Computed values

BaRh3B2 (P6/mmm, #191) (-1% (0001) biaxial strain) was studied in HSE06 (remark: without LO-TO splitting), where its highest zone-center phonon equals 578 cm-1. Within HSE06, Fr2AgGaF6 (Fm-3m, #225) is found to have a calculated band gap of 4.79 eV.